* K₂LiIrBr₆ (P-3m1): r2SCAN atomic volume 29.9 Å³/atom
* BaHBrCl (Pm), under an applied pressure of 1 GPa: SevenNet-l3i5 (machine-learned potential) (remark: without LO-TO splitting) maximum zone-center phonon frequency (no LO-TO splitting) 4329 cm⁻¹
* HfTiMoNi (P4mm): LDA atomic volume 15.0 Å³/atom
* Ge₄S₇O (Cm): rVV10 harmonic average of the effective mass of holes over crystal directions 0.586 mₑ, maximum phonon frequency at Γ (simulation cell) 433.5 cm⁻¹
* Ca₂Au₂PSb (P3m1), under an applied pressure of 3 GPa: r2SCAN cell length a 4.439 Å, lattice parameter c 7.775 Å, density 7.843 g/cm3, avg. NN distance rNN 2.757 Å, distance from phosphorus to the closest atom in its first coordination shell 2.570 Å, distance from P to its farthest first-shell neighbor 2.570 Å
* Cd₃S₂Se (Cmc2₁): HSE06 calculated smallest direct gap 1.951 eV
* Cd₈S₆TeSe (Pm): MACE-MPA-0 (machine-learned potential) heat of formation -0.62 eV per atom
* TiW₂ (Fd-3m): HISS calculated E_gap 0.00 eV